DFT results

| Compound | Case | Method | Remark | ¹¹⁵In nuclear quadrupole coupling constant (C_Q) [MHz] |
|---|---|---|---|---|
| non-crystalline InGaZnO₄ | In atom (bonded to 5 O; to 6 O without the defect; 2.27 Å from the defect) at an O vacancy (charge 0; the missing O was bonded to 3 In and 1 Zn; nearest metals Zn at 1.6 Å, In at 2.0 Å, In at 2.3 Å, In at 2.5 Å and Zn at 3.0 Å) | LAK on r2SCAN geometries | such values missed their lab check, which had only other elements; a learned potential made the glass | -235 |